Calculated properties

Q: What does r²SCAN give for Mn2Pd3 (Cmmm)?
A: The net spin moment is 0.0 μB per atom.

Q: What does r²SCAN give for Sr3CoN3 (P6_3/m) (remark: the magnetic order is undecided)?
A: The net spin moment is 0.0 μB per atom.

Q: What does r²SCAN+rVV10 give for CoSi3P3 (P2_1)?
A: The net spin moment is 0.0 μB per atom.

Task: estimate the r²SCAN result for BaTa6O16 (Cm).
Answer: net spin moment 0.0 μB per atom